{"compound": "RhPt3", "space_group": "P-6m2", "method": "HSEsol", "density of states within about 0.2 eV of the Fermi level [states/eV per atom]": 1.387, "mean Fermi velocity [10⁵ m/s]": 3.714}